Simulation summary

With HSE, we obtain for As replacing Pd in C11b Ti₂Pd (1 in every 9 substituted) (remark: doubtful: it includes the strain energy of another functional's geometry) an energy of substitution of -0.29 eV. With HSE, we obtain for N replacing Ge in ordered Ge₀.₁₂₅Si₀.₈₇₅ (R3̄m) (in-plane biaxial strain of +0.8%, (0001) orientation (pseudocubic {111}), 1-in-4 substitution) (remark: doubtful: it includes the strain energy of another functional's geometry) an energy of substitution of 1.81 eV. With HSE, we obtain for In replacing Ge in La₂Ni₂GeAs (P6̄m2) (1 in every 4 substituted) an energy of substitution of 1.48 eV. With r²SCAN, we obtain for Cu substituting for Rh (next to 4 Rh, 8 Ti and 2 V) in Ti6VRh5 (C2/m) (1 in 15) an energy of substitution of 1.53 eV. With GGA-PBEsol, we obtain for C replacing N (site 1 of 4) in TiNbW₄N₆ (titanium niobium tungsten nitride) (Pmm2) (1 in every 12 substituted) an energy of substitution of 0.57 eV. Calculations on N replacing O (6-fold site) in Ba₂SrRuO₆ (barium strontium ruthenium oxide) (I4/m) (1 in every 24 substituted) with r²SCAN (remark: not the ground state) yield an energy of substitution of 3.70 eV. With r2SCAN+rVV10, we obtain for P replacing Pb (3-fold site) in tetragonal lead tetroxide (1 in every 12 substituted) an energy of substitution of -0.44 eV. Calculations on I replacing S in titanium(IV) sulfide (TiS₂) (I4₁/amd) (1 in every 16 substituted) with PET-OMAD-S+D3(BJ) (machine-learned potential) yield an energy of substitution of 0.26 eV. With GGA-PBEsol, we obtain for Sr replacing La in intermetallic La₂Ag₃CuAl₄ (C222) (1 in every 6 substituted) an energy of substitution of 0.60 eV. Calculations on Co replacing Ir (8-fold site) in intermetallic Ir₂PtNiAl₄ (P4mm) (1 in every 8 substituted) with OFR2 (remark: doubtful: it includes the strain energy of another functional's geometry) yield an energy of substitution of 0.77 eV. With LDA, we obtain for Pb replacing Mg in intermetallic SrMg₂Rh₂ (I4/mmm) (1 in every 10 substituted) (remark: doubtful: it includes the strain energy of another functional's geometry) an energy of substitution of -0.30 eV. With r²SCAN, we obtain for Ir replacing Zn in zinc molybdenum oxide (ZnMoO₄) (P2/c) (1 in every 4 substituted) an energy of substitution of 3.37 eV. Calculations on Zn replacing Al in Al₆Ge₅ (aluminum germanide) (R3̄c) (1 in every 24 substituted) with PET-MAD-S 1.6 (machine-learned potential) yield an energy of substitution of 0.16 eV. Calculations on Na substituting for Cr (12-fold site) in Cr (Pm-3n) (1 in 32) with PET-MAD-S 1.6 (machine-learned potential) yield an energy of substitution of 4.33 eV. With SevenNet-0 (machine-learned potential), we obtain for Cd substituting for Ga in Sr3Ga3Si2SbO14 (P321) (1 in 6) an energy of substitution of 3.51 eV. With MACE-MPA-0 (machine-learned potential), we obtain for In replacing Ag in intermetallic Ni₃AgCu₄ (Pmm2) (1 in every 4 substituted) an energy of substitution of -0.49 eV.